Calculations on Pb segregated at the Σ5 (310)[001] symmetric tilt grain boundary in fcc Cu (1 solute atom per 0.81 nm²) with r2SCAN meta-GGA (remark: not checked against measurements) yield a solute energy at the most stable free-surface site on either side of the fracture, relative to substitutional solution in bulk Cu (negative = segregates) of -2.67 eV.